First-principles data

Within r2SCAN, cerium ruthenium silicide (CeRu3Si2) (P6/mmm, hexagonal) is found to have an average interband ε₂ between 800 and 2500 nm of 39.